First-principles data

- monoclinic Li2Sc2USe6 in C2/m, no. 12: DFT-r2SCAN magnetic moment 0.00 μB per atom
- Na$_{4}$(SeO$_{4}$)$_{2}$·3H$_{2}$O in #43: DFT-r2SCAN electron effective mass 0.59 electron masses
- Ba3PtIn2 in C2/c: DFT-r2SCAN states at the Fermi level 0.69 per eV per atom
- ScMg$_{2}$SnC in #123, 119Sn Mössbauer spectroscopy: DFT-r2SCAN isomer shift against CaSnO3 or SnO2 (Sn) 1.95 mm/s, quadrupole splitting (Sn) -0.89 mm/s, field gradient Vzz (Sn) 10.7 ×10²¹ V/m², field gradient's asymmetry (Sn) 0.00
- Ca$_{2}$Rh$_{2}$Si in #15: DFT-r2SCAN calculated band gap 0.00 eV
- Pb$_{2}$TeBr$_{2}$ in #164: r²SCAN+rVV10 formation energy -0.79 eV per atom
- FeGaAl in #107: DFT-r2SCAN bulk over shear modulus 1.26, longitudinal sound speed 6.22 km/s, transverse sound speed 3.86 km/s, mean sound speed 4.26 km/s, Debye temperature 540 K, minimum lattice thermal conductivity 1.4 W/(m K)
- Zr$_{2}$Ir$_{2}$In in #127: DFT-r2SCAN states at the Fermi level per eV per atom of its element (Zr 4d) 0.59, states at the Fermi level per eV per atom of its element (Ir 5d) 0.29, states at the Fermi level per eV per atom of its element (In 5s) 0.038, states at the Fermi level per eV per atom of its element (In 5p) 0.40
- CrZnAl$_{2}$ in #123: DFT-r2SCAN wavelength (dip in reflectance) 620 nm, reflectance (dip in reflectance) 52 %
- NaAcP2S6 in P-1: r²SCAN shifted to the HSE06 gap refractive index at long wavelengths 2.19, electronic permittivity 4.78, refractive index at 589 nm 2.27, birefringence at long wavelengths 0.154, birefringence at 589 nm 0.167, Abbe number 20
- Tl3Sr2NpS6 in C2/m: r²SCAN+rVV10 shifted to the HSE06 gap calculated onset above band gap 0.22 eV, onset of direct absorption at 10 per μm 2.11 eV, direct absorption at 589 nm 9.4 per μm, efficiency of an ideal solar cell 0.5 μm thick by direct absorption 23.7 %
- Zr3GaCN in P-3m1: DFT-r2SCAN shear modulus 109 GPa, Young's modulus 268 GPa, Poisson ratio 0.23, density 6.71 g/cm³, hydrostatic bulk modulus 166 GPa, universal anisotropy index 0.05
- Sr$_{2}$IrSbN in #123: r²SCAN+rVV10 permittivity at 633 nm (ε1) -1.2, permittivity at 633 nm (ε2) 5.6
- Nb$_{3}$O$_{7}$F in #62: DFT-r2SCAN distance to the next valence band 0.00 eV
- MgInAlO$_{4}$ in #91: DFT-HSE06 calculated band gap 4.16 eV
- Y4Ni2AlGe4 in C2/m: DFT-r2SCAN electrons per atom (filled shells, Ge 4s) 1.3, band centre from the Fermi level (filled shells, Ge 4s) -8.95 eV, electrons per atom (filled shells, Ge 4p) 3.1, band centre from the Fermi level (filled shells, Ge 4p) -2.91 eV
- La2IrIn in Cmcm: DFT-r2SCAN colour CIELAB (L*) 71, colour CIELAB (a*) 5, colour CIELAB (b*) 3, colour CIELAB (C*) 5
- Hf2TiNiRh2Al3 in Amm2: DFT-r2SCAN reflectance (450 nm) 52 %, reflectance (550 nm) 55 %, reflectance (633 nm) 53 %, reflectance (650 nm) 53 %
- Sr$_{3}$MgV$_{2}$O$_{9}$ in #164: DFT-HSE06 calculated least direct gap 2.72 eV, calculated band gap with spin-orbit coupling 2.58 eV
- TiF (titanium(I) fluoride) in #156: r²SCAN+U+rVV10 formation energy -2.22 eV per atom
- Mg3InBi in Cmcm: r²SCAN+rVV10 permittivity at 633 nm (ε1) -18, permittivity at 633 nm (ε2) 28
- Li$_{2}$CuHgF$_{6}$ in #14: DFT-r2SCAN nearest neighbours (Li–F) 1.88 Å, nearest neighbours (Cu–F) 1.90 Å, nearest neighbours (Hg–F) 2.27 Å
- GdEr$_{4}$Al$_{15}$ in #166: DFT-r2SCAN field gradient Vzz (Gd) 7.69 ×10²¹ V/m², field gradient's asymmetry (Gd) 0.01, quadrupole coupling size (Gd) 236 MHz, highest NQR line (Gd) 118 MHz
- FeBr2Cl in Imm2: r²SCAN+U+rVV10 formation energy -0.73 eV per atom
- KLaGeSe$_{4}$ in #4: r²SCAN+rVV10 elastic constant (C44) 9.9 GPa, elastic constant (C55) 13.5 GPa, elastic constant (C66) 12.7 GPa, elastic constant (C15) -8.3 GPa, elastic constant (C25) 0.9 GPa, elastic constant (C35) 2.0 GPa
- TbBi$_{2}$O$_{4}$Cl in #123: DFT-r2SCAN electrons per atom (filled shells, O 2p) 5.0, band centre from the valence band top (filled shells, O 2p) -2.23 eV, electrons per atom (filled shells, Cl 3p) 5.6, band centre from the valence band top (filled shells, Cl 3p) -1.94 eV
- Sn$_{4}$Te$_{3}$Se in #65: r²SCAN+rVV10 elastic constant (C11) 89.3 GPa, elastic constant (C12) 3.8 GPa, elastic constant (C13) 52.0 GPa, elastic constant (C22) 137 GPa, elastic constant (C23) 4.6 GPa, elastic constant (C33) 89.4 GPa
- MgCd2P2 in P-3m1: DFT-HSE06 calculated band gap 0.94 eV
- Hf$_{2}$TiNi$_{3}$PdAs$_{4}$ in #6: DFT-r2SCAN states at Fermi level with spin-orbit coupling 0.17 per eV per atom
- CuV$_{2}$F$_{12}$ in #2: r²SCAN+rVV10 hole mass within layers 24 m_e, hole density of states mass 13 m_e, effective density of valence states at 300 K 1.2e+21 per cm³, distance to the next valence band of its spin 0.86 eV, distance to the valence top of the other spin 0.83 eV
- MgAlSi in #129: DFT-r2SCAN unscreened plasma energy of free electrons 7.02 eV, least unscreened plasma energy over polarisations 4.57 eV, lowest plasmon 15.32 eV, plasmonic quality −ε1/ε2 at 633 nm 0.11, sunlight absorbed by an opaque piece 34 %, daylight through a 10 nm film 35 %
- CrMnRhSi in #216: DFT-r2SCAN wavelength (dip in reflectance) 620 nm, reflectance (dip in reflectance) 46 %